Within r2SCAN meta-GGA, CdTiB2O6 in P6_3/m, hexagonal is found to have a mean atomic volume of 10 A^3/atom.